First-principles data

Crystal  Space group  Case  Method  Remark  Step-step interaction coefficient A (energy per unit length A/w², terrace width w) [meV Å]
AlRu  Pm-3m, cubic  step along [1-11] on the (110) surface, 1 ML high, unreconstructed  RPBE on rescaled PBEsol geometries  not checked against measurements; not resolved from the numerical error  -77